First-principles data

compound, case, theory, remark, "ε(+1/0) − E_VBM, a-InGaZnO4 [eV]"
O vacancy in the vicinity of the a-InGaZnO4/a-SiO2 interface, "in the amorphous InGaZnO4, 6.4 Å away from interface 1", r²SCAN, one site in one model; a metastable level in HSE06; the glass itself may hold the carrier; the same calculation in HSE06 missed its lab check, 1.31